DFT results

formula; space group; functional; result
GaTi5S8; C2/m, monoclinic; r²SCAN; net magnetization 0.00 μB per atom
AcSF; P4/nmm, tetragonal; r²SCAN; "density of states effective mass for electrons 0.48 mₑ; effective density of states at the conduction band edge at 300 K 8.4e+18 per cm³; energy separation to the next conduction band 1.43 eV; effective mass of holes 1.4 mₑ; density-of-states mass md* for holes 3.1 mₑ; valence band effective density of states Nv at 300 K 1.4e+20 per cm³"
YPd3In2; P-3m1, trigonal; r²SCAN; "per-atom electron population of the occupied In(5p) states 2.2; centre of gravity of the occupied In 5p states with respect to the Fermi energy -3.16 eV"
Ti2Ni9Si; P4/mmm; r²SCAN; "dNN(Ni–Ni) 2.44 Å; NN Ni–Si separation 2.44 Å; NN Ti–Ni separation 2.51 Å"
Cu2Au4AlSb; R-3m, rhombohedral; r²SCAN; "per-atom electron population of the occupied Sb(5s) states 1.9; centre of gravity of the occupied Sb 5s states with respect to the Fermi energy -9.37 eV; per-atom electron population of the occupied Sb(5p) states 3.6; centre of gravity of the occupied Sb 5p states with respect to the Fermi energy -3.72 eV"
ZrTaS4; P2/m, monoclinic; r2SCAN+rVV10; "450 nm reflectance 34 %; 550 nm reflectance 37 %; 633 nm reflectance 33 %; 650 nm reflectance 33 %"
Tl2UI2Br4; C2/m, monoclinic; r2SCAN+U; "NN U–Br separation 2.77 Å; NN U–I separation 3.05 Å; NN Tl–Br separation 3.44 Å"
Ca2CuAl7; P-4m2, tetragonal; r²SCAN; "unsigned quadrupole coupling constant (QCC) of Cu 8.80 MHz; highest nuclear quadrupole resonance frequency of copper 4.40 MHz"
Fe10GaB3; Fm-3m, cubic; r²SCAN; net magnetization 1.68 μB per atom
Ta2MoZn; P4/mmm; r²SCAN; "real part of the dielectric function at 633 nm 3.9; imaginary relative permittivity (2nk) at 633 nm 30"
Ta3Mo3N4; P4mm, tetragonal; r²SCAN; average interband ε₂ between 800 and 2500 nm 26
Ca3Pt3Al; Cmcm, orthorhombic; r²SCAN; "N_3d(EF) of Ca in states/(eV·Ca atom) 0.25; N_5d(EF) of Pt in states/(eV·Pt atom) 0.19; N_3p(EF) of Al in states/(eV·Al atom) 0.51"
Nb2V3Ir; P6_3/mmc, hexagonal; r²SCAN; "electronic density of states N(EF) with SO coupling 0.89 per eV per atom; E_coh with spin-orbit coupling 5.88 eV per atom"
ScHf6N8; Fm-3m, cubic; r²SCAN; B0 254 GPa
C7H3Br2NO5; P2_1/c, monoclinic; r2SCAN+rVV10; E_form -0.33 eV per atom
Ni7AlGe2; I4/mmm, tetragonal; r²SCAN; "mean net atomic charge of Ni from Bader analysis -0.31 e; mean net atomic charge of Al from Bader analysis 1.98 e; mean net atomic charge of Ge from Bader analysis 0.09 e"
K2BaOsO5; Immm, orthorhombic; r²SCAN; "mean net atomic charge of K from Bader analysis 0.84 e; mean net atomic charge of Ba from Bader analysis 1.61 e; mean net atomic charge of Os from Bader analysis 2.54 e; mean net atomic charge of O from Bader analysis -1.16 e"
Rb3Tm3ThTe8; R-3m, rhombohedral; r2SCAN+rVV10 shifted to the HSE06 gap; "zero-frequency electronic refractive index 2.50; ε_inf 6.23; index of refraction at 589 nm 2.84; Δn (long-wavelength limit) 0.209; refractive-index anisotropy at 589 nm 0.405; energy at which direct absorption first reaches 1 per micrometre 2.58 eV"
Ca3PtGa3; C2/m, monoclinic; r²SCAN; "interband contribution to ε2 at 0.5 eV 60; interband contribution to ε2 at 0.75 eV 31; interband contribution to ε2 at 1 eV 24; interband contribution to ε2 at 1.25 eV 19; interband contribution to ε2 at 1.5 eV 18; interband contribution to ε2 at 2 eV 13"
CoIn2GeO6; R3; r2SCAN+U; electron effective mass m* 0.25 mₑ
ScIr2Al2; P4/mbm, tetragonal; r²SCAN; "CIE 1976 lightness 76; a* 0.00; color parameter b* 3; chroma in the CIE L*a*b* colour space 3"
Sc3Au2Sn; Cmmm; r²SCAN; "volume-normalised absorption cross-section of a small spherical particle in water over 400–700 nm 17 μm²/μm³; volume-normalised absorption cross-section of a small spherical particle in water over 700–1350 nm 7.8 μm²/μm³"
K2NbI4Br2; C2/m, monoclinic; r2SCAN+rVV10; "electron m* (∥ b) 1.2 mₑ; electron effective mass along [100] 1.8 mₑ"
ZrGa2Al3; C2/c; r²SCAN; "per-atom electron population of the occupied Al(3p) states 2.0; centre of gravity of the occupied Al 3p states with respect to the Fermi energy -4.20 eV"
Cs2TlTiOF5; I4mm; r²SCAN; E_form -3.07 eV per atom
Cs2Mn(SeO4)2·6H2O; P2_1/c, monoclinic; r2SCAN+U; "per-atom electron population of the occupied Cs(5p) states 6.0; normalized first moment of the occupied Cs 5p projected density of states about the VBM -7.13 eV; per-atom electron population of the occupied Mn(3d) states 5.2; normalized first moment of the occupied Mn 3d projected density of states about the VBM -1.86 eV; per-atom electron population of the occupied H(1s) states 0.4; normalized first moment of the occupied H 1s projected density of states about the VBM -8.08 eV"
La2MgMnO6; C2/m, monoclinic; r2SCAN+U; "bulk modulus divided by modulus of rigidity 2.65; longitudinal sound velocity 6.23 km/s; vt 3.12 km/s; average acoustic velocity 3.50 km/s; Debye temperature 460 K; minimum lattice thermal conductivity 1.3 W/mK"
Ca3(BO3)P; P63/mmc; r²SCAN; inverse volume compressibility 69.3 GPa
PbGdAgTe3; P2_1/m, monoclinic; r2SCAN+rVV10; "per-atom electron population of the occupied Gd(4f) states 7.1; normalized first moment of the occupied Gd 4f projected density of states about the VBM -5.23 eV; per-atom electron population of the occupied Te(5s) states 1.8; normalized first moment of the occupied Te 5s projected density of states about the VBM -10.70 eV; per-atom electron population of the occupied Te(5p) states 4.5; normalized first moment of the occupied Te 5p projected density of states about the VBM -2.05 eV"
MgNi3In2; Cmmm; r²SCAN; "average QTAIM atomic volume of Mg 5.5 Å³; average QTAIM atomic volume of Ni 16.1 Å³; average QTAIM atomic volume of In 17.1 Å³"
pyrochlore Sn2Nb2O7; -; r²SCAN; "mean net atomic charge of Sn from Bader analysis 1.54 e; mean net atomic charge of Nb from Bader analysis 2.87 e; mean net atomic charge of O from Bader analysis -1.26 e"
CrTeBr; P3m1, trigonal; r2SCAN+rVV10; "shear modulus μ 15.3 GPa; modulus of elasticity in tension 38.4 GPa; Poisson coefficient 0.26; mass density 5.40 g cm⁻³; inverse volume compressibility 22.2 GPa; universal anisotropy factor AU 3.7"